Relaxed structures from a DFT study of an O vacancy holding one H in amorphous In-Ga-Zn oxide (In:Ga:Zn = 2:1:1)

They can include metastable forms and reference structures, such as a clean host or a free molecule. Learned potentials proposed many of the starting structures, and made any amorphous part.

A periodic cell (Ga18HIn36O98Zn18, charge +1), relaxed in r2SCAN:
171
Lattice="12.999 0 0 0 12.999 0 0 0 12.999" pbc="T T T"
O 7.786 7.208 0.027
In 6.655 0.576 0.171
Zn 0.843 1.138 0.175
In 10.299 4.678 0.23
O 9.619 9.496 0.408
O 7.926 11.86 0.364
O 0.683 10.299 0.52
In 3.48 2.594 0.555
O 11.02 12.383 0.616
In 0.554 4.713 0.715
In 6.528 3.811 0.933
In 2.376 11.725 0.941
In 10.508 1.338 0.969
O 4.521 4.414 1.015
O 8.483 4.869 1.106
In 12.943 8.211 1.081
O 5.353 1.728 1.283
O 11.793 3.279 1.373
O 12.095 6.18 1.372
Zn 3.58 8.015 1.592
Zn 5.495 10.818 1.575
O 0.725 12.867 1.736
O 8.425 1.045 1.754
Ga 8.07 6.592 1.751
O 1.774 7.674 1.932
In 12.229 11.275 1.918
O 7.551 8.815 2.23
Ga 8.356 12.166 2.178
O 3.946 11.933 2.29
O 11.785 9.241 2.415
In 9.672 9.212 2.498
O 4.699 9.208 2.607
O 2.901 2.006 2.665
O 1.536 4.793 2.687
O 9.587 6.999 2.781
Zn 4.616 0.838 2.863
O 6.554 6.439 2.892
O 9.84 11.357 2.866
O 6.716 11.691 2.853
O 10.987 1.219 3.014
O 7.041 3.697 2.991
Ga 11.867 2.813 3.175
Zn 1.447 0.703 3.3
In 11.42 6.074 3.323
Ga 6.137 8.246 3.301
Ga 1.755 6.545 3.388
In 7.951 1.98 3.601
Ga 2.084 3.347 3.684
Zn 3.785 10.66 3.822
O 0.464 2.342 4.026
O 11.091 4.187 4.028
O 12.48 11.355 4.096
Ga 6.774 5.077 4.185
O 0.149 6.825 4.206
O 5.964 1.185 4.266
O 3.282 6.809 4.326
In 10.692 12.672 4.417
O 8.55 0.13 4.593
O 9.681 9.046 4.64
O 2.269 12.707 4.663
O 2.506 9.663 4.843
Zn 9.235 7.249 4.896
Zn 11.459 9.824 5.027
In 6.64 12.171 4.96
O 5.78 8.266 5.097
O 9.044 2.71 5.244
O 8.168 5.73 5.248
O 2.759 3.655 5.317
O 5.499 4.432 5.305
O 4.735 11.549 5.287
Zn 3.77 5.29 5.42
In 1.145 11.113 5.468
Zn 5.483 2.539 5.607
O 10.892 6.368 5.6
Zn 8.683 10.294 5.791
Zn 12.9 1.987 5.948
In 10.136 4.339 5.95
In 3.678 8.27 5.936
Ga 12.601 7.061 5.965
O 10.322 11.239 6.004
Ga 3.574 12.811 5.993
O 11.571 0.606 6.069
O 12.621 8.867 6.201
In 8.527 1.153 6.517
Ga 6.633 9.206 6.485
O 4.28 1.357 6.737
O 1.311 1.389 7.037
Zn 2.692 2.656 7.012
O 11.831 3.385 7.026
O 7.012 12.688 7.04
O 6.92 2.378 7.093
O 0.667 6.186 7.138
Zn 7.764 6.264 7.119
O 3.679 6.4 7.071
O 2.693 11.746 7.207
O 0.04 11.405 7.256
O 7.988 8.159 7.402
Ga 11.288 12.178 7.379
O 5.107 9.034 7.566
O 8.924 4.646 7.711
O 2.375 8.883 7.762
Zn 0.508 9.538 7.801
H 7.006 11.275 7.935
O 9.825 0.524 7.96
O 6.366 5.422 8.088
Zn 11.303 1.907 8.239
Ga 7.152 3.76 8.269
In 5.739 0.908 8.381
O 2.582 4.015 8.429
In 12.97 4.69 8.381
In 4.447 4.912 8.498
In 2.205 6.943 8.513
In 1.314 12.894 8.473
In 3.671 10.434 8.571
O 7.317 10.754 8.738
O 10.384 10.941 8.689
O 12.221 0.252 9.023
O 5.419 3.012 9.109
O 11.184 5.541 9.109
In 8.785 12.236 9.235
O 4.81 12.151 9.269
Zn 5.34 7.777 9.379
In 8.382 8.857 9.375
Ga 9.64 4.572 9.483
O 12.992 9.186 9.585
O 7.377 0.652 9.837
O 2.575 1.071 9.762
O 10.421 2.824 9.759
O 0.326 3.177 9.751
Ga 11.339 9.856 9.805
O 7.947 3.737 9.945
O 0.814 6.228 9.881
O 3.98 6.418 9.918
O 1.989 11.373 9.897
O 10.27 8.407 10.134
O 7.094 7.48 10.238
O 4.822 9.521 10.244
In 2.302 3.012 10.312
In 6.175 11.162 10.721
Ga 11.702 12.844 10.744
In 11.45 6.733 10.761
In 8.694 1.983 10.882
Zn 5.883 3.317 10.968
In 3.437 12.662 11.019
O 9.829 12.985 10.991
O 8.166 10.316 11.06
In 11.942 2.973 11.241
O 9.434 5.631 11.194
O 2.377 8.488 11.157
O 11.804 11.036 11.222
In 1.013 10.089 11.31
O 3.905 3.472 11.525
Ga 7.641 6.199 11.477
Ga 1.395 6.984 11.452
O 5.385 12.707 11.84
O 12.431 1.065 11.883
O 6.248 5.068 11.906
Ga 4.056 9.153 11.924
O 12.005 4.905 12.027
O 12.782 7.816 12.026
O 7.095 2.418 12.29
In 4.164 5.604 12.267
O 3.105 10.767 12.265
O 10.034 2.66 12.437
In 9.771 11.266 12.366
O 2.04 5.75 12.59
O 2.708 0.553 12.836
O 5.697 10.051 12.784
O 1.421 2.973 12.941
O 4.382 7.613 12.925
In 7.578 9.244 12.994

A periodic cell (Ga18HIn36O98Zn18, charge +1), relaxed in HSE06:
171
Lattice="12.999 0 0 0 12.999 0 0 0 12.999" pbc="T T T"
O 7.777 7.217 0.025
In 6.634 0.589 0.15
O 1.388 2.968 0.132
Zn 0.831 1.127 0.179
In 10.228 4.569 0.227
O 9.577 9.537 0.41
O 7.928 11.926 0.359
O 0.7 10.309 0.481
In 3.454 2.597 0.561
O 11.022 12.397 0.619
In 0.55 4.748 0.728
In 6.508 3.802 0.944
In 2.386 11.735 0.916
In 10.474 1.327 1.013
O 4.517 4.403 0.994
O 8.439 4.881 1.083
In 12.98 8.22 1.057
O 5.337 1.725 1.264
O 11.679 3.28 1.403
O 12.181 6.215 1.408
Zn 3.6 8.002 1.591
Zn 5.49 10.812 1.587
O 0.745 12.841 1.74
O 8.428 1.061 1.795
Ga 8.071 6.612 1.75
O 1.789 7.706 1.945
In 12.245 11.28 1.895
O 7.572 8.784 2.238
Ga 8.345 12.179 2.18
O 11.782 9.268 2.324
O 3.929 11.921 2.282
In 9.688 9.22 2.487
O 4.716 9.196 2.613
O 2.912 2.007 2.68
O 1.538 4.819 2.701
O 9.616 6.987 2.757
Zn 4.619 0.844 2.858
O 6.566 6.439 2.902
O 9.822 11.36 2.865
O 6.72 11.686 2.858
O 11.011 1.19 3.035
O 7.054 3.692 2.989
Ga 11.847 2.803 3.19
Zn 1.457 0.712 3.296
In 11.438 6.053 3.311
Ga 6.151 8.242 3.313
Ga 1.738 6.571 3.393
In 7.946 1.981 3.623
Ga 2.075 3.358 3.665
Zn 3.792 10.648 3.818
O 0.46 2.353 4.016
O 11.104 4.188 4.048
O 12.479 11.327 4.085
Ga 6.786 5.071 4.184
O 0.132 6.846 4.209
O 5.975 1.187 4.261
O 3.26 6.829 4.337
In 10.693 12.649 4.42
O 8.552 0.127 4.609
O 9.707 9.036 4.617
O 2.255 12.728 4.688
Zn 9.266 7.231 4.861
O 2.51 9.684 4.868
In 6.642 12.179 4.958
O 5.776 8.281 5.102
Zn 11.47 9.817 5.058
O 8.169 5.736 5.246
O 9.044 2.705 5.253
O 2.772 3.659 5.284
O 5.505 4.427 5.29
O 4.741 11.568 5.26
Zn 3.777 5.297 5.394
In 1.145 11.13 5.453
Zn 5.492 2.536 5.611
O 10.891 6.345 5.609
Zn 8.706 10.273 5.783
In 3.681 8.278 5.936
Zn 12.896 1.989 5.954
In 10.14 4.329 5.956
Ga 12.591 7.043 5.97
O 10.336 11.234 6.01
Ga 3.582 12.802 5.993
O 11.583 0.589 6.059
O 12.6 8.837 6.239
In 8.524 1.144 6.516
Ga 6.629 9.211 6.493
O 4.293 1.343 6.732
Zn 2.702 2.65 6.956
O 7.011 12.686 7.031
O 1.296 1.416 7.07
O 6.93 2.368 7.099
O 11.821 3.393 7.051
O 0.658 6.149 7.124
Zn 7.786 6.264 7.12
O 3.706 6.407 7.051
O 0.059 11.4 7.238
O 2.707 11.75 7.215
O 7.973 8.166 7.422
Ga 11.306 12.175 7.376
O 5.098 9.057 7.563
O 8.945 4.638 7.716
O 2.386 8.869 7.772
Zn 0.519 9.53 7.808
O 9.826 0.526 7.946
H 7.028 11.275 7.936
O 6.395 5.398 8.079
Zn 11.297 1.899 8.244
Ga 7.166 3.741 8.277
In 5.754 0.897 8.375
O 2.66 4.007 8.373
In 12.924 4.725 8.414
In 4.486 4.929 8.482
In 2.223 6.911 8.462
In 1.322 12.89 8.461
In 3.672 10.438 8.568
O 7.34 10.769 8.741
O 10.401 10.955 8.696
O 12.228 0.241 9.014
O 5.432 3.003 9.116
O 11.172 5.564 9.18
In 8.802 12.242 9.224
O 4.822 12.149 9.264
Zn 5.331 7.791 9.39
In 8.368 8.863 9.385
Ga 9.641 4.558 9.488
O 12.995 9.235 9.603
O 2.579 1.052 9.75
O 7.397 0.655 9.818
O 10.444 2.826 9.777
O 0.367 3.247 9.789
O 0.872 6.218 9.834
Ga 11.333 9.863 9.824
O 7.968 3.714 9.941
O 3.987 6.418 9.891
O 2.004 11.381 9.892
O 10.25 8.425 10.143
In 2.361 3.006 10.198
O 7.089 7.487 10.239
O 4.81 9.53 10.25
In 6.169 11.156 10.717
Ga 11.699 12.842 10.736
In 8.691 1.969 10.877
In 11.329 6.728 10.857
Zn 5.86 3.315 10.978
In 3.445 12.665 11.01
O 9.828 12.98 10.977
O 8.138 10.317 11.07
In 11.964 2.969 11.242
O 9.394 5.622 11.208
O 2.349 8.496 11.21
O 11.778 11.046 11.235
In 1.03 10.114 11.296
Ga 1.364 6.98 11.413
O 3.857 3.466 11.525
Ga 7.605 6.205 11.485
O 12.469 1.067 11.838
O 5.39 12.706 11.818
O 6.215 5.073 11.889
Ga 4.044 9.153 11.925
O 12.742 7.761 12.02
O 11.941 4.873 12.077
O 7.091 2.424 12.293
In 4.135 5.598 12.264
O 3.125 10.783 12.255
O 10.022 2.591 12.431
In 9.756 11.294 12.372
O 2.017 5.754 12.565
O 2.7 0.558 12.816
O 5.702 10.048 12.796
O 4.374 7.604 12.91
In 7.568 9.241 12.989

A periodic cell (Ga18HIn36O98Zn18, charge +1), relaxed in r2SCAN:
171
Lattice="12.999 0 0 0 12.999 0 0 0 12.999" pbc="T T T"
In 7.619 9.225 0.004
O 1.385 2.955 0.068
O 7.76 7.178 0.104
In 6.61 0.529 0.203
Zn 0.794 1.126 0.201
In 10.345 4.612 0.264
O 7.966 11.896 0.333
O 9.649 9.49 0.448
O 0.641 10.286 0.548
In 3.434 2.577 0.591
O 11.006 12.394 0.652
In 0.547 4.716 0.783
In 2.305 11.711 0.946
In 10.496 1.344 1.034
In 6.496 3.733 0.98
O 8.475 4.752 1.039
O 4.504 4.385 1.072
In 12.879 8.179 1.127
O 5.325 1.731 1.29
O 11.756 3.246 1.419
O 12.064 6.138 1.443
Zn 5.461 10.804 1.527
Zn 3.524 8.008 1.573
Ga 8.107 6.424 1.746
O 8.437 1.082 1.795
O 0.673 12.865 1.76
O 1.735 7.696 1.977
In 12.183 11.259 1.956
Ga 8.37 12.181 2.133
O 7.473 9.106 2.246
O 3.893 11.928 2.256
In 9.617 9.178 2.545
O 11.753 9.229 2.483
O 9.571 7.025 2.646
O 4.655 9.201 2.591
O 2.876 2.014 2.709
O 1.578 4.833 2.726
O 6.626 11.909 2.677
Zn 4.571 0.841 2.864
O 6.606 6.473 2.887
O 9.791 11.358 2.911
O 7.078 3.781 3.041
O 10.958 1.24 3.101
Ga 11.816 2.857 3.238
Ga 6.152 8.269 3.197
Zn 1.377 0.757 3.291
In 11.29 6.151 3.404
Ga 1.73 6.58 3.445
In 7.989 2.048 3.625
Ga 2.094 3.385 3.722
Zn 3.704 10.663 3.764
O 10.95 4.22 4.019
O 0.437 2.419 4.065
O 12.432 11.375 4.124
O 5.945 1.328 4.232
O 0.099 6.814 4.224
Ga 6.838 5.158 4.261
O 3.215 6.892 4.443
In 10.647 12.671 4.473
O 8.494 0.143 4.64
O 9.654 9.027 4.671
In 6.547 12.32 4.748
O 2.144 12.82 4.719
O 2.451 9.726 4.843
O 5.738 8.147 5.011
Zn 11.438 9.82 5.036
O 4.654 11.718 5.102
O 8.993 2.679 5.337
O 2.827 3.717 5.329
O 8.228 5.774 5.332
O 5.54 4.521 5.382
Zn 3.806 5.389 5.486
In 1.103 11.171 5.485
Zn 5.447 2.61 5.631
Zn 9.317 7.436 5.643
H 6.386 8.532 5.619
O 10.929 6.346 5.702
Zn 8.618 10.234 5.799
Zn 12.856 1.989 5.96
In 10.064 4.345 5.979
Ga 12.64 7.045 6
In 3.686 8.418 5.985
O 10.289 11.217 6.027
Ga 3.512 12.876 5.979
O 11.51 0.62 6.151
O 12.584 8.848 6.231
In 8.433 1.085 6.563
O 4.236 1.405 6.741
Zn 2.662 2.695 6.989
O 11.779 3.386 7.028
O 6.715 12.591 6.981
O 1.243 1.483 7.116
Ga 6.559 10.638 7.055
O 6.857 2.3 7.156
O 0.704 6.142 7.152
Zn 7.691 6.219 7.229
O 3.775 6.517 7.172
O 4.994 9.671 7.229
O 2.655 11.816 7.213
O 0.013 11.397 7.275
O 8.414 7.991 7.356
Ga 11.239 12.122 7.42
O 8.888 4.548 7.774
O 2.349 8.88 7.783
Zn 0.471 9.539 7.813
O 9.706 0.401 7.983
Zn 11.204 1.844 8.165
O 6.381 5.367 8.244
Ga 7.151 3.679 8.338
In 5.627 0.888 8.444
O 2.586 4.049 8.42
In 12.947 4.65 8.38
In 4.448 4.906 8.523
In 2.189 6.937 8.531
In 1.279 12.927 8.486
In 3.574 10.459 8.614
O 10.376 10.86 8.722
O 7.322 10.512 8.768
O 12.168 0.225 8.997
O 11.174 5.482 9.148
O 5.383 2.978 9.167
In 8.448 8.758 9.318
O 4.796 12.093 9.329
In 8.709 12.073 9.278
Ga 9.638 4.494 9.522
O 12.997 9.16 9.604
O 2.647 1.057 9.728
O 10.422 2.746 9.749
O 7.341 0.564 9.816
O 0.365 3.178 9.774
O 0.81 6.221 9.903
Zn 5.36 7.543 9.943
Ga 11.335 9.798 9.854
O 1.948 11.386 9.924
O 7.944 3.649 10.013
O 3.944 6.275 10.079
O 10.286 8.352 10.231
O 4.805 9.406 10.229
In 2.346 2.996 10.275
O 7.201 7.411 10.328
In 6.175 11.072 10.731
Ga 11.683 12.816 10.723
In 11.464 6.673 10.8
In 8.692 1.878 10.9
Zn 5.888 3.284 11.018
O 9.818 12.934 10.972
O 8.206 10.31 11.101
In 3.428 12.651 11.055
In 11.949 2.931 11.225
O 2.359 8.471 11.167
O 11.81 11.015 11.239
O 9.464 5.55 11.25
In 0.984 10.069 11.337
Ga 1.39 6.959 11.485
O 3.884 3.42 11.576
Ga 7.7 6.11 11.584
O 12.488 1.022 11.817
Ga 4.023 9.147 11.946
O 5.368 12.619 11.88
O 6.243 5.035 11.954
O 12.04 4.857 12.053
O 12.779 7.787 12.07
O 7.091 2.35 12.312
In 4.136 5.546 12.332
O 3.077 10.745 12.283
O 10.067 2.599 12.429
In 9.794 11.247 12.38
O 2.025 5.743 12.648
O 2.666 0.536 12.848
O 5.705 9.994 12.754
O 4.363 7.589 12.928

A periodic cell (Ga18HIn36O98Zn18, charge +1), relaxed in HSE06:
171
Lattice="12.999 0 0 0 12.999 0 0 0 12.999" pbc="T T T"
In 7.606 9.229 0.004
O 7.747 7.191 0.097
In 6.586 0.542 0.179
Zn 0.791 1.121 0.196
O 1.357 2.956 0.212
In 10.267 4.504 0.242
O 7.965 11.965 0.336
O 9.608 9.529 0.443
O 0.665 10.296 0.513
In 3.414 2.587 0.594
O 11.006 12.397 0.658
In 0.545 4.75 0.791
In 2.318 11.725 0.922
In 6.477 3.733 0.984
O 4.499 4.383 1.042
O 8.432 4.769 1.022
In 10.475 1.326 1.071
In 12.921 8.184 1.11
O 5.314 1.731 1.273
O 11.659 3.241 1.437
O 12.157 6.176 1.484
Zn 5.458 10.799 1.54
Zn 3.549 7.996 1.57
Ga 8.115 6.448 1.739
O 8.45 1.095 1.842
O 0.695 12.848 1.76
In 12.206 11.263 1.935
O 1.758 7.724 1.993
Ga 8.357 12.196 2.143
O 7.494 9.083 2.248
O 3.879 11.918 2.248
O 11.756 9.258 2.394
In 9.637 9.184 2.53
O 9.608 7.023 2.603
O 4.673 9.192 2.598
O 2.887 2.02 2.719
O 1.59 4.857 2.739
O 6.627 11.898 2.693
Zn 4.574 0.847 2.857
O 6.629 6.479 2.897
O 9.767 11.36 2.919
O 7.082 3.774 3.031
O 11 1.209 3.115
Ga 11.805 2.847 3.245
Ga 6.171 8.273 3.208
Zn 1.388 0.768 3.288
In 11.303 6.138 3.391
Ga 1.717 6.602 3.453
In 7.974 2.049 3.645
Ga 2.091 3.397 3.71
Zn 3.715 10.656 3.766
O 10.972 4.222 4.035
O 0.437 2.432 4.058
O 12.432 11.351 4.115
O 5.952 1.327 4.23
O 0.085 6.837 4.228
Ga 6.851 5.15 4.253
O 3.189 6.907 4.473
In 10.652 12.655 4.472
O 8.494 0.14 4.657
O 9.676 9.014 4.655
O 2.133 12.839 4.738
In 6.548 12.327 4.753
O 2.458 9.748 4.868
O 5.74 8.172 5.015
Zn 11.445 9.818 5.071
O 4.657 11.737 5.088
O 8.997 2.673 5.336
O 2.842 3.715 5.308
O 8.237 5.762 5.324
O 5.548 4.518 5.362
Zn 3.815 5.391 5.475
In 1.102 11.189 5.47
Zn 5.45 2.608 5.635
H 6.379 8.566 5.62
O 10.926 6.328 5.704
Zn 9.331 7.436 5.657
Zn 8.627 10.241 5.757
Zn 12.854 1.994 5.967
In 10.066 4.337 5.975
Ga 12.627 7.029 6.001
In 3.685 8.426 5.991
O 10.296 11.219 6.027
Ga 3.516 12.87 5.981
O 11.516 0.61 6.144
O 12.563 8.821 6.268
In 8.443 1.079 6.56
O 4.246 1.393 6.74
Zn 2.669 2.689 6.957
O 6.719 12.583 6.979
O 1.233 1.503 7.143
O 11.768 3.392 7.052
O 0.687 6.104 7.137
Ga 6.557 10.638 7.058
O 6.871 2.284 7.157
Zn 7.704 6.192 7.219
O 3.799 6.515 7.173
O 4.986 9.683 7.229
O 2.66 11.822 7.219
O 0.024 11.393 7.255
O 8.419 7.964 7.366
Ga 11.25 12.121 7.417
O 8.905 4.525 7.775
O 2.36 8.866 7.79
Zn 0.48 9.535 7.82
O 9.705 0.399 7.976
Zn 11.203 1.834 8.172
O 6.399 5.331 8.229
Ga 7.16 3.652 8.345
In 5.647 0.875 8.437
O 2.652 4.037 8.391
In 12.901 4.68 8.411
In 4.479 4.918 8.539
In 2.192 6.904 8.468
In 1.283 12.924 8.474
In 3.574 10.467 8.607
O 10.39 10.87 8.727
O 7.343 10.502 8.759
O 12.177 0.213 8.993
O 5.4 2.956 9.175
O 11.159 5.499 9.214
In 8.44 8.746 9.306
O 4.807 12.093 9.321
In 8.719 12.064 9.269
Ga 9.637 4.474 9.522
O 12.996 9.202 9.62
O 2.628 1.041 9.73
O 7.357 0.55 9.804
O 10.442 2.744 9.766
O 0.391 3.244 9.81
O 0.862 6.217 9.855
Ga 11.328 9.804 9.873
O 1.963 11.39 9.913
O 7.965 3.62 10.007
Zn 5.352 7.565 9.956
O 3.969 6.268 10.085
In 2.379 2.99 10.201
O 10.264 8.368 10.236
O 4.793 9.42 10.237
O 7.199 7.414 10.32
In 6.169 11.072 10.73
Ga 11.68 12.814 10.719
In 8.688 1.856 10.894
In 11.353 6.666 10.889
Zn 5.871 3.279 11.028
In 3.432 12.656 11.044
O 9.818 12.928 10.959
O 8.177 10.333 11.111
In 11.963 2.926 11.227
O 2.33 8.486 11.224
O 11.792 11.024 11.25
O 9.426 5.539 11.265
In 0.996 10.097 11.323
Ga 1.362 6.959 11.446
O 3.844 3.413 11.572
Ga 7.667 6.119 11.589
O 12.509 1.024 11.788
O 6.22 5.036 11.939
Ga 4.009 9.156 11.949
O 5.369 12.626 11.854
O 11.977 4.827 12.098
O 12.741 7.733 12.065
O 7.091 2.354 12.315
In 4.112 5.545 12.313
O 3.095 10.771 12.269
O 10.053 2.529 12.424
In 9.772 11.275 12.386
O 2.003 5.747 12.618
O 2.664 0.548 12.83
O 5.707 9.999 12.763
O 4.358 7.588 12.909

A periodic cell (Ga18HIn36O98Zn18, charge +1), relaxed in r2SCAN:
171
Lattice="12.999 0 0 0 12.999 0 0 0 12.999" pbc="T T T"
In 6.505 0.545 0.024
O 1.307 2.942 0.234
In 10.285 4.562 0.175
O 7.859 7.108 0.194
Zn 0.756 1.109 0.276
O 7.895 12.018 0.299
O 9.536 9.542 0.506
In 3.386 2.642 0.592
O 0.569 10.293 0.567
O 10.979 12.43 0.558
In 0.513 4.764 0.776
In 10.445 1.366 1.022
In 6.474 3.719 0.954
In 2.293 11.671 1.041
O 4.5 4.42 1.083
O 8.483 4.686 1.098
In 12.88 8.205 1.137
O 5.296 1.716 1.204
O 11.679 3.256 1.406
O 12.058 6.202 1.434
Zn 3.576 7.998 1.689
Zn 5.55 10.659 1.66
O 8.43 1.157 1.791
Ga 8.079 6.348 1.843
O 0.658 12.831 1.806
In 12.092 11.306 1.919
O 1.732 7.743 1.977
Ga 8.349 12.273 2.101
O 7.371 9.063 2.32
O 3.924 11.922 2.302
O 11.691 9.239 2.491
In 9.481 9.197 2.604
O 2.88 2.035 2.708
O 1.471 4.876 2.747
O 6.67 11.855 2.724
Zn 4.56 0.86 2.809
O 9.505 6.994 2.784
O 4.657 9.188 2.758
O 9.787 11.39 2.828
O 6.525 6.446 2.888
O 7.011 3.796 3.039
O 11.01 1.151 3.065
Ga 11.826 2.784 3.196
Zn 1.409 0.747 3.306
In 11.286 6.099 3.373
Ga 1.662 6.628 3.444
Ga 6.141 8.217 3.443
In 7.993 2.115 3.611
Ga 2.047 3.406 3.674
Zn 3.702 10.723 3.851
O 0.443 2.379 4.035
O 11.015 4.161 4.015
O 12.434 11.318 4.109
O 5.912 1.354 4.184
O 0.026 6.959 4.212
Ga 6.712 5.155 4.27
O 3.183 6.907 4.38
Zn 11.758 9.469 4.534
In 10.62 12.586 4.467
O 8.498 0.227 4.561
O 9.831 8.97 4.693
In 6.543 12.396 4.712
O 2.19 12.787 4.718
O 2.421 9.744 4.866
O 5.819 8.046 5.236
O 4.707 11.706 5.247
O 2.692 3.767 5.301
O 5.408 4.46 5.343
O 8.93 2.763 5.357
Zn 3.712 5.398 5.439
O 7.934 5.905 5.425
Zn 9.223 7.292 5.421
In 1.08 11.194 5.524
Zn 5.437 2.579 5.627
O 10.891 6.265 5.655
Zn 12.917 1.951 5.944
In 3.765 8.429 5.916
In 10.238 4.263 5.99
Ga 12.564 7.005 6.028
Ga 3.494 12.874 6.045
O 11.541 0.623 6.093
O 10.119 11.421 6.133
O 12.399 8.809 6.246
In 8.481 1.083 6.527
Zn 9.459 9.763 6.512
Zn 6.8 7.034 6.743
O 4.249 1.41 6.755
O 6.958 12.441 6.798
Zn 2.67 2.749 6.931
O 1.318 1.462 7.103
O 11.919 3.343 7.051
O 0.68 6.112 7.126
O 3.791 6.537 7.095
O 6.848 2.286 7.204
O 2.591 11.813 7.248
O 8.617 8.254 7.251
O 4.79 9.743 7.275
O 12.982 11.384 7.3
Ga 11.258 12.195 7.412
Ga 5.997 11.048 7.543
O 9.171 4.372 7.742
O 2.228 8.831 7.764
Zn 0.357 9.475 7.784
O 6.487 5.403 7.938
O 9.731 0.52 8.022
Ga 7.431 3.86 8.008
Zn 11.225 1.893 8.203
H 6.182 7.91 8.163
O 2.631 4.17 8.309
In 0.046 4.618 8.43
In 4.58 4.979 8.439
In 2.222 6.876 8.473
In 1.264 12.945 8.508
In 5.57 1.065 8.557
In 3.353 10.379 8.684
O 7.333 10.512 8.744
O 10.344 10.846 8.669
O 5.016 12.006 8.899
O 12.171 0.232 9.012
O 11.254 5.467 9.17
In 8.7 12.096 9.205
O 5.051 2.996 9.252
In 8.338 8.671 9.302
Ga 9.703 4.49 9.532
Zn 5.414 7.676 9.606
O 12.918 9.156 9.605
O 2.802 0.966 9.672
O 7.335 0.591 9.762
O 10.511 2.777 9.81
O 0.558 3.156 9.814
O 7.889 3.645 9.841
O 0.839 6.243 9.891
Ga 11.25 9.792 9.852
O 4.036 6.325 10.017
O 1.897 11.388 9.991
In 2.634 2.979 10.071
O 10.221 8.327 10.219
O 4.727 9.497 10.25
O 7.153 7.571 10.603
In 6.176 11.026 10.708
Ga 11.656 12.811 10.748
In 8.711 1.907 10.817
In 11.506 6.71 10.769
Zn 5.974 3.38 10.911
O 9.788 12.931 10.922
O 8.173 10.31 11.11
In 12.098 2.928 11.24
O 9.437 5.518 11.223
O 2.35 8.503 11.165
O 11.743 10.997 11.235
In 3.281 12.618 11.176
In 0.882 10.015 11.376
Ga 1.421 6.966 11.474
O 3.865 3.46 11.636
Ga 7.701 6.132 11.627
O 5.306 12.676 11.595
O 12.57 0.988 11.781
O 6.264 5.035 11.973
Ga 4.008 9.143 11.974
O 12.036 4.87 12.05
O 12.8 7.821 12.062
O 7.099 2.369 12.23
In 4.154 5.582 12.315
O 10.083 2.569 12.372
O 3.043 10.737 12.358
In 9.692 11.265 12.37
O 2.027 5.756 12.653
O 5.701 10.025 12.785
O 2.636 0.527 12.938
O 4.337 7.613 12.986
In 7.562 9.108 12.955
